Compound  Space group  System  Theory  Remark  Surface energy σ [J/m^2]
TaIr3Al2  P4/mmm, #123  (001) slab  r2SCAN meta-GGA  -  2.81
Mg8Be7GeTe16  I-4, #82  (100) slab  r2SCAN meta-GGA  -  0.33
Ag2CdSiSe2S2  Pc  (230) surface  r2SCAN meta-GGA  perhaps lowered by a distortion  0.26
V5SiC2  Immm, #71  (011) slab  r2SCAN meta-GGA  -  2.53
CaGa2Te4  Cccm, #66  (131) slab  r2SCAN meta-GGA  -  0.28
Hf4GaC2  Cmcm, #63  (011) slab  r2SCAN meta-GGA  -  2.32
LaMoO5  P21/c, #14  (010) slab  r2SCAN meta-GGA  -  0.37
Pd13B2  P-1, #2  (100) slab  r2SCAN meta-GGA  -  1.71
Rb2PtC2  P-3m1, #164  (21-30) slab  r2SCAN+rVV10  -  0.45
AgZn2BO4  I-4, #82  (110) slab  r2SCAN meta-GGA  -  0.97
Nd5Ni2Bi  I4/mcm, #140  (001) slab  r2SCAN meta-GGA  -  0.70
Sn15CH64  P1, #1  (001) slab  r2SCAN+rVV10  -  0.08
In2SnTe  P4/nmm, #129  (110) slab  r2SCAN meta-GGA  perhaps lowered by a distortion  0.20
Y3In2Ga3O12 garnet  -  (211) slab  r2SCAN meta-GGA  may be polar  1.72
LaNbO3(TeO3)  P-1, #2  (011) slab  r2SCAN meta-GGA  perhaps lowered by a distortion  0.72
LuSnO  P4/nmm, #129  (101) slab  r2SCAN meta-GGA  -  0.92
FePt8  I4/mmm, #139  (301) slab  r2SCAN meta-GGA  -  1.76
Y3Rh2Au3  P-62m, #189  (10-10) slab  r2SCAN meta-GGA  -  1.32
Hf2Ti3Ga4  Cmcm, #63  (010) slab  r2SCAN meta-GGA  -  1.93
InAl2N3  P63mc, #186  (10-10) slab  r2SCAN meta-GGA  -  1.60
HgCd2S3  Cc, #9  (13-3) slab  r2SCAN meta-GGA  -  0.39
La3BiO7  Cmcm, #63  (110) slab  r2SCAN meta-GGA  may be polar  1.01
Li2PbGeS4  I-42m, #121  (101) slab  r2SCAN meta-GGA  -  0.34
Fe4Rh3  C2/m, #12  (11-2) slab  r2SCAN meta-GGA  -  2.23
Ba4H6O  P42/nmc, #137  (100) slab  r2SCAN meta-GGA  -  0.42
Ca2InPN4  I-4  (310) surface  r2SCAN meta-GGA  -  1.33
TbBiSe3  R3m, #160  (0001) slab  r2SCAN+D4  -  0.16
K2MgSnS4  I-4  (112) surface  r2SCAN meta-GGA  -  0.44
SrIr4In2Ge4  I-42m, #121  (213) slab  r2SCAN meta-GGA  may be polar  1.43
CoRu3  P-6m2, #187  (10-11) slab  r2SCAN meta-GGA  -  2.88
Co21Al2B6  Fm-3m  (100) surface  r2SCAN meta-GGA  -  2.55
TmPt2Si  Pnma, #62  (201) slab  r2SCAN meta-GGA  -  1.54